DFT results

According to transition-state theory on HSE06-D3(BJ)//r2SCAN+rVV10, the reaction O-Zr(C5H5)(NMe2)2* + O3 → O-Zr(C5H5)(NMe2)(NMeCH2-OOOH)* (oxidant's insertion; following O-H* + ZrCp(NMe2)3 → O-Zr(C5H5)(NMe2)2* + HNMe2; the grafted Zr is bonded to one O of the surface) on α-cristobalite SiO₂(101) with 4.9 single Si-OH groups per nm² (1.63 nm² cell) (remark: not checked against measurements; a higher saddle may lie on the way; a lower path may exist; one determinant describes ozone poorly) has a log10 of the reaction rate per free site in s⁻¹ from the gas at 1 Torr and 100 °C of 4.1, a log10 of the reaction rate per free site in s⁻¹ from the gas at 1 Torr and 200 °C of 3.4, a log10 of the reaction rate per free site in s⁻¹ from the gas at 1 Torr and 300 °C of 3.0 and a log10 of the reaction rate per free site in s⁻¹ from the gas at 1 Torr and 400 °C of 2.7.